Simulation summary

- H at the Σ5 (001) twist grain boundary in fcc Cu, 1.56 solute atoms per nm²: RPBE (remark: the same calculation in r2SCAN missed its lab check) minimum segregation energy over all sites, relative to the most stable bulk Cu site (negative if bound) -0.15 eV